DFT results

Crystal	Space group	Method	Highest infrared-active longitudinal optical mode frequency [cm^-1]
Er2Si2O7	C2/m, No. 12	r2SCAN	1159
Li2C2N8·2H2O	P-1, No. 2	r2SCAN and r2SCAN+rVV10	3325
TbSF	P4/nmm	r2SCAN	425
Ba3CrTa2O9	C2/m	r2SCAN+U and HSE06	817